Computed values

ωB97M-V/SMD//B3LYP-D4 run on Ge-Sn oxidation reaction of GeF₃-SnH₃ (a molecular model of GeSn) with aqueous peroxyacetic acid, microsolvated by 3 additional H2O, c(etchant) = 1 mol/L, oxidation in multiple steps (remark: this method missed its lab check; no saddle was found, so a constrained structure stands in for it) finished: ΔG‡(TS1) vs. separated reactants (Sn–O formation, 25 °C) = 40.7 kJ mol⁻¹
ωB97M-V/SMD//B3LYP-D4 run on Si-N bond-breaking reaction in wet etching of silicon nitride (modeled as a SiF₃-NHSiH₃ cluster) by aqueous HF₂⁻ with NH₄⁺, associative mechanism, 3 additional explicit waters, preformed etchant complex at 1 mol/L (remark: this method missed its lab check; the vibrations don't confirm a saddle) finished: ΔG‡(TS1) vs. separated reactants (Si–F formation, 25 °C) = 29.9 kJ mol⁻¹
ωB97M-V/C-PCM//B3LYP-D4 run on the aqueous oxidation of the Si-Ge bond of SiH2(GeH3)-GeH3 (a cluster model of SiGe) by H2O2, 3 further explicit waters, etchant at 1 mol/L, multistep oxidation (remark: this method missed its lab check; in ωB97M-V/SMD it lies below a neighboring minimum, so is no barrier from that side) finished: Gibbs free energy of the first transition state (Si-O bond formation and 2 H transfers) relative to the separated reactants at 25 °C = 106.7 kJ mol⁻¹
r²SCAN-D4/SMD//B3LYP-D4 run on Si–O hydrolysis by H2O(l) in borosilicate glass modeled as the Si(OH)₃–OB(OH)₂ cluster, 3 additional explicit water molecules, pure water, associative mechanism (remark: this method missed its lab check; in ωB97M-V/SMD it lies below a neighboring minimum, so is no barrier from that side) finished: ΔG‡(TS1) vs. separated reactants (Si–O formation, 25 °C) = 43.4 kJ mol⁻¹, ΔG(isolated reactants → TS3) at 25 °C with Si-O bond breaking and H transfer in TS3 = 58.8 kJ mol⁻¹